Simulation summary

[DFT (r2SCAN)] ordered Hf0.5Zr0.5O2 in Pc, no. 7, Ta-H pair (Ta_{Hf}–H_{i}), net spin 0 μB at charge +2 and 1 μB at charge +1 (remark: one charge is never the lowest (negative U); the pair isn't bound at some charges; from an extrapolated curve; such values missed their lab check): reorganisation energy λ for q = +1, starting at the q = +2 equilibrium geometry = 0.69 eV, SHR in charge state +1, from the geometry of charge state +2 = 13
[hybrid DFT (HSE06)] beta-Si3N4 in P6_3/m, no. 176, B-C pair (B_{Si}–C_{Si}), net spin 2 μB at charge +1 and 1 μB at charge 0, in a metastable form at charge +1 (remark: from an extrapolated curve; such values missed their lab check): reorganisation energy λ for q = +1, starting at the q = 0 equilibrium geometry = 0.75 eV, SHR in charge state +1, from the geometry of charge state 0 = 11